First-principles data

Crystal  Symmetry  System  experimental value  Functional  Result
IrZrSi  Pnma  -  band gap = 0 eV (C37 (Co2Si type), a metal, no gap)  r²SCAN+rVV10  calculated bandgap energy 0.0 eV
SmZn2Ga2  I4/mmm  -  -  RPBE  E_ads(C) from RPBE 3.03 eV
V3BO6  Pnma  (210) surface  -  r²SCAN+U  valence band maximum below the vacuum level 5.0 eV
Sr4As3  Pbam  -  -  r²SCAN+rVV10  volumetric mass density 4.50 g/cm^3; decomposition energy ΔEd (compound minus competing phases) -7 meV/atom; cohesive energy 3.79 eV per atom
(102)-oriented HgMgTe2 surface  I-42d  -  -  r²SCAN  specific surface energy 0.3 J/m2
AuPd  R-3m  -  -  r²SCAN  magnetization M 0.0 Bohr magnetons per atom
Sr2SiS4  P2_1/m  -  -  r²SCAN+rVV10  magnetization M 0.0 Bohr magnetons per atom
Th4GeAs3  Pm-3m  -  -  r²SCAN+rVV10  volume per atom 27 Å^3/atom